crystal  case  method  remark  result
gas-phase dissociative electron attachment e⁻ + SnCl3(OtBu) → SnCl3 + OtBu⁻  -  PBE0-D3(BJ)//ωB97X-D3(BJ)  not checked against measurements  thermochemical threshold at 0 K 1.33 eV
single In adatom on uncoated GaN(101̄0)  not reacted with the substrate  r²SCAN+rVV10  this method missed its lab check  E_bind vs. free atom (> 0 if bound) 2.32 eV